Calculated properties

With rev-vdW-DF2//r²SCAN+rVV10, we obtain for the reaction Si-H* + Hf(NEtMe)4 → Si-NEtMe* + HfH(NEtMe)3 (Hf(NEtMe)4 = tetrakis(ethylmethylamido)hafnium) on α-cristobalite SiO2(101) with a surface Si-H density of 4.9 nm⁻² (A = 1.63 nm² per cell) (remark: r2SCAN+rVV10 missed its lab check on barriers; an unconfirmed saddle) an activation barrier from the adsorbed state of 0.66 eV and a transition-state level, with the zero of energy at the separated reactants of 0.05 eV.
With optB88-vdW//r²SCAN+rVV10, we obtain for the reaction O-H* + SiH3Cl → O-SiH3* + HCl on amorphous HfO2 with 6.7 OH per 100 Å² of surface (A = 1.19 nm² per cell) (remark: r2SCAN+rVV10 missed its lab check on barriers; a lower path may exist; one patch of a glass that a learned potential made; other bonds change too) an activation barrier from the adsorbed state of 0.84 eV and a transition-state level, with the zero of energy at the separated reactants of 0.27 eV.
Calculations on the reaction MoOCl4 → MoOCl3* + Cl* (opening one of the surface's Si-Ge bonds) on Si0.5Ge0.5(100) with Si-OH and Ge-H on every dimer, zigzagging between the two sides of the row (A = 1.22 nm² per cell) with rev-vdW-DF2//r²SCAN+rVV10 (remark: r2SCAN+rVV10 missed its lab check on barriers; a lower path may exist; an electron probably moves on adsorption; one random arrangement of the alloy; the saddle covers only part of the step; the saddle may be that of another motion) yield an activation barrier from the adsorbed state of 1.38 eV.
With ωB97M-V//r²SCAN+rVV10, we obtain for the reaction Ru(CO)3(dmbd·H)* + H2 → RuH(CO)3(dmbd·H)* + H* (with that H on an atom that held the fragment) on amorphous WO3 with 4.1 OH per nm² (a model of tungsten's native oxide), carrying the product of O-H* + Ru(dmbd)(CO)3 → O-Ru(CO)3(dmbd·H)* (A = 1.46 nm² per cell) (remark: not checked against measurements; an unconfirmed saddle; one patch of a glass that a learned potential made) an activation barrier from the adsorbed state of 1.16 eV and a transition-state level, with the zero of energy at the separated reactants of 1.05 eV.
With r²SCAN+rVV10, we obtain for the reaction C6H11* + H2O → C6H12O + H* at a full inhibitor layer of 3-hexyne (bound by hexyne + H* → C6H11*; 2.8 per nm²) on wurtzite-type CoO(0001) surface with a bridging OH coverage of 5.7 nm⁻² (model of the native oxide of Co) (A = 1.40 nm² per cell) (remark: this method missed its lab check on layers' densities and losses; a higher saddle may lie on the way; a lower path may exist; includes a rearrangement of the surface) an activation barrier from the adsorbed state of 2.15 eV.
Calculations on the reaction C4H7O2* + H2 → nPrCOOH + H* at a full inhibitor layer of butanoic acid (bound by nPrCOOH → C4H7O2* + ½ H2; 6.1 per nm²) on pristine Cu(111) (A = 1.48 nm² per cell) with optB88-vdW//r²SCAN+rVV10 (remark: r2SCAN+rVV10 missed its lab check on layers' densities and losses) yield an activation barrier from the adsorbed state of 0.66 eV, a transition-state level, with the zero of energy at the separated reactants of 0.67 eV, an energy of the adsorbed products relative to the separated reactants of -0.03 eV, an overall energy change of reaction from isolated reactants to isolated products of 0.50 eV and an E_des of the gaseous product of 0.53 eV.
Calculations on the reaction C4H11O3Si* + H2 → Si(nBu)(OH)3 + H* at a full inhibitor layer of butyltrihydroxysilane (bound by Si(nBu)(OH)3 + NH2* → SiC4H11O3* + NH3; 3.4 per nm²) on a-Si3N4 surface bearing 4.3 NH2 groups and 4.3 NH groups per nm² (A = 1.16 nm² per cell) with r²SCAN+rVV10 (remark: this method missed its lab check on layers' densities and losses; its edge-sharing tetrahedra may be unusually reactive; one patch of a glass that a learned potential made; the slab has a lower form) yield an activation barrier from the adsorbed state of 2.85 eV, a transition-state level, with the zero of energy at the separated reactants of 2.81 eV, an energy of the adsorbed products relative to the separated reactants of 1.27 eV, an overall energy change of reaction from isolated reactants to isolated products of 2.50 eV and an E_des of the gaseous product of 1.23 eV.
With r²SCAN+rVV10, we obtain for the reaction BuPO3H2* → BuPO3H2 at a full inhibitor layer of butylphosphonic acid (bound by BuPO3H2 + OH* → PC4H10O3* + H2O; 3.4 per nm²) on amorphous MoO3 with an OH density of 4.1 nm⁻², as a model of native Mo oxide (A = 1.46 nm² per cell) (remark: this method missed its lab check on layers' densities and losses; from a constrained structure, not a true saddle; one patch of a glass that a learned potential made) an activation energy of 1.42 eV.